Calculated properties

## hydroxyl-terminated β-Ga2O3(010), 5.8 terminal OH and 5.8 bridging OH per nm², reaction O-H* + TiCl4 → O-TiCl3* + HCl (first ligand exchange), surface cell area 1.37 nm²
HSE06-D3(BJ)//r2SCAN+rVV10 results
remark: not checked against measurements; other bonds change too
energy of the separated products relative to the separated reactants: -1.11 eV
E_rxn with the gaseous product still adsorbed, relative to the separated reactants: -1.59 eV
desorption energy of the gaseous product: 0.48 eV

## a-SiO2 (4.1 OH/nm²), reaction O-H* + HfCp(NMe2)3 → O-Hf(C5H5)(NMe2)2* + HNMe2 (HfCp(NMe2)3 = (cyclopentadienyl)tris(dimethylamido)hafnium) at a full inhibitor layer of benzotriazole (bound by benzotriazole + OH* → C6H4N3* + H2O; 2.1 per nm²), less one molecule per cell,, 1.45 nm² surface unit cell
ωB97M-V//r2SCAN+rVV10 results
remark: not checked against measurements; one patch of a glass that a learned potential made; the reference layer relaxed to a lower form; the slab has a lower form
energy of the adsorbed products relative to the separated reactants: -1.90 eV
reaction energy between isolated reactants and isolated products: -1.56 eV

## the reaction MoO2Cl2* + BH2* → MoO2Cl* + BH2Cl* on Mo(110)
RPBE//rev-vdW-DF2 results
remark: this method puts whole depositions too far uphill
reaction energy E_rxn, non-interacting separate adsorbates: 0.35 eV

## a-Al2O3 (7.2 OH/nm²), reaction CF3C2H4SH → C3H4F3S* + H* (by S-H scission), 1.11 nm² surface unit cell
optB88-vdW//r2SCAN+rVV10 results
remark: not checked against measurements; one patch of a glass that a learned potential made; the slab has a lower form
energy of the adsorbed products relative to the separated reactants: -0.73 eV